Relaxed structures from a DFT study of the aqueous half-reaction [Ni(H2O2)(O2)(H2O)4]⁺ + e⁻ ⇌ [Ni(HO2)2(H2O)4]; ligand, in any protonation state: peroxide

They can include metastable forms and fragments. Learned potentials proposed many of the starting structures.

A dissolved species (8 H, 1 Ni and 7 O atoms, charge +1, doublet), relaxed in B3LYP-D4 in a continuum of water:
16
pbc="F F F"
Ni -0.272 0.133 -0.082
O -0.585 -1.748 2.286
O -0.125 -1.721 0.931
O -2.314 -0.137 -0.3
O -2.101 0.449 0.864
O 0.796 -0.746 -1.615
O -0.385 1.973 -1.01
O 1.316 0.785 1.063
H -1.386 -1.185 2.26
H -0.608 -2.454 0.501
H 1.654 -1.121 -1.352
H 0.994 -0.146 -2.354
H 0.382 2.209 -1.557
H -1.159 2.076 -1.59
H 1.978 0.104 1.267
H 1.816 1.53 0.689

A dissolved species (10 H, 1 Ni and 8 O atoms, charge +1, doublet), relaxed in B3LYP-D4 in a continuum of water:
19
pbc="F F F"
Ni -0.056 -0.293 0.143
O -0.054 2.508 0.714
O -0.733 1.335 0.978
O 1.72 0.167 0.785
O 2.254 1.271 0.138
O -1.984 -0.782 -0.412
O 0.55 -2.096 -0.673
O 0.289 0.576 -1.747
O -0.34 -1.364 1.948
H -0.309 2.758 -0.198
H 1.925 2.039 0.654
H -2.542 0.001 -0.546
H -2.04 -1.287 -1.241
H 1.13 -2.597 -0.076
H 1.065 -1.975 -1.488
H -0.431 1.147 -2.059
H 1.062 1.161 -1.645
H -1.216 -1.781 1.998
H -0.29 -0.787 2.728

A dissolved species (8 H, 1 Ni and 7 O atoms, charge +1, doublet), relaxed in B3LYP-D4 in a continuum of water:
16
pbc="F F F"
Ni -0.127 0.361 0.425
O 0.69 -0.434 -2.286
O -0.084 -0.943 -1.191
O -2.735 1.201 -0.252
O -1.485 1.58 -0.401
O 1.229 -0.658 1.578
O 1.328 1.575 -0.365
O -1.675 -0.546 1.387
H 0.01 -0.347 -2.982
H 0.328 -1.811 -1.008
H 2.107 -0.255 1.681
H 0.93 -0.882 2.475
H 2.199 1.512 0.06
H 1.467 1.29 -1.289
H -2.43 -0.136 0.888
H -1.752 -1.508 1.28

A dissolved species (10 H, 1 Ni and 8 O atoms, charge +1, quartet), relaxed in B3LYP-D4 in a continuum of water:
19
pbc="F F F"
Ni -0.05 -0.163 0.327
O 1.763 -0.718 1.093
O 2.787 -0.135 0.511
O 1.121 0.964 -1.035
O 1.202 0.364 -2.34
O -0.992 -1.331 1.768
O -0.075 1.51 1.585
O -1.893 0.441 -0.475
O -0.096 -1.759 -1.019
H 2.003 0.687 -0.596
H 0.987 1.117 -2.92
H -0.67 -1.184 2.672
H -1.953 -1.193 1.813
H 0.112 2.348 1.131
H -0.93 1.645 2.026
H -1.951 1.392 -0.662
H -2.115 0 -1.312
H 0.334 -1.454 -1.84
H 0.417 -2.529 -0.726

A dissolved species (10 H, 1 Ni and 8 O atoms, charge +1, quartet), relaxed in B3LYP-D4 in a continuum of water:
19
pbc="F F F"
Ni -0.019 0.149 -0.369
O -1.876 0.233 -1.234
O -2.858 0.324 -0.364
O -1.114 0.111 1.446
O -1.209 -1.208 2.017
O 0.877 0.205 -2.246
O 1.826 0.18 0.633
O 0.003 2.234 -0.303
O -0.055 -1.937 -0.388
H -2.014 0.216 0.968
H -0.824 -1.068 2.902
H 1.492 0.947 -2.366
H 1.382 -0.59 -2.482
H 1.822 -0.314 1.469
H 2.56 -0.198 0.119
H 0.431 2.596 0.49
H -0.878 2.642 -0.331
H 0.824 -2.343 -0.467
H -0.373 -2.178 0.505

A dissolved species (10 H, 1 Ni and 8 O atoms, charge +1, quartet), relaxed in B3LYP-D4 in a continuum of water:
19
pbc="F F F"
Ni 0.211 0.336 -0.036
O -0.756 2.113 -0.332
O -1.984 2.133 0.138
O -1.644 -0.284 0.784
O -2.398 -1.128 -0.105
O -0.421 -0.358 -1.9
O 1.961 1.169 -0.792
O 0.76 0.952 1.887
O 1.188 -1.496 0.279
H -2.075 0.634 0.652
H -2.581 -1.9 0.461
H 0.227 -0.918 -2.357
H -1.187 -0.935 -1.716
H 2.617 0.51 -1.073
H 1.833 1.749 -1.561
H 0.497 0.344 2.597
H 1.719 1.067 1.989
H 0.743 -2.256 -0.132
H 1.287 -1.734 1.215

A dissolved species (10 H, 1 Ni and 8 O atoms, charge +1, quartet), relaxed in B3LYP-D4 in a continuum of water:
19
pbc="F F F"
Ni -0.002 -0.195 0.337
O 1.786 -0.785 1.141
O 2.831 -0.193 0.606
O 1.219 0.949 -0.964
O 1.338 0.378 -2.28
O -1.016 -1.393 1.7
O -0.036 1.445 1.638
O -1.82 0.453 -0.488
O 0.059 -1.759 -1.046
H 2.086 0.658 -0.505
H 1.077 1.128 -2.845
H -0.563 -1.492 2.554
H -1.909 -1.078 1.918
H 0.158 2.295 1.209
H -0.891 1.573 2.079
H -1.9 1.419 -0.541
H -1.972 0.133 -1.393
H -0.8 -2.172 -1.231
H 0.353 -1.363 -1.889

A dissolved species with 12 outer waters (34 H, 1 Ni and 20 O atoms, charge +1, quartet), relaxed in B3LYP-D4 in a continuum of water:
55
pbc="F F F"
Ni 1.019 0.628 -0.137
O 2.872 0.318 0.769
O 3.891 0.319 -0.062
O 2.224 1.24 -1.763
O 2.004 0.777 -3.107
O -0.097 0.117 1.543
O 1.106 2.618 0.5
O -0.744 1.068 -1.218
O 1.149 -1.366 -0.686
H 3.089 0.826 -1.466
H 1.345 1.464 -3.407
H 0.307 -0.488 2.219
H -0.434 0.916 2.013
H 1.039 3.296 -0.221
H 0.386 2.814 1.138
H -1.452 1.497 -0.672
H -1.191 0.276 -1.611
H 0.76 -2.047 -0.082
H 0.863 -1.591 -1.603
O 0.974 -1.695 3.226
H 0.613 -1.768 4.122
H 1.926 -1.428 3.326
O -4.326 -0.102 0.698
H -3.622 -0.787 0.746
H -4.758 -0.12 1.565
O 0.417 -1.623 -3.296
H 0.867 -0.757 -3.365
H -0.514 -1.421 -3.064
O 0.062 2.592 -3.314
H -0.567 2.7 -4.043
H -0.402 2.074 -2.607
O -2.053 -1.141 -2.1
H -2.133 -1.421 -1.15
H -2.955 -0.973 -2.412
O 1.192 -5.774 0.846
H 1.529 -5.959 -0.045
H 0.539 -6.474 1.007
O 1.014 4.443 -1.512
H 0.637 3.916 -2.255
H 0.377 5.157 -1.359
O 3.526 -0.82 3.157
H 3.355 -0.324 2.318
H 3.731 -0.14 3.817
O -2.036 -1.62 0.568
H -1.434 -0.902 0.876
H -1.496 -2.423 0.734
O -2.801 2.103 0.25
H -3.417 1.342 0.425
H -3.335 2.789 -0.178
O 0.15 -3.218 1.063
H 0.482 -2.837 1.906
H 0.514 -4.131 0.998
O -1.037 2.562 2.233
H -1.81 2.517 1.617
H -1.344 2.98 3.051
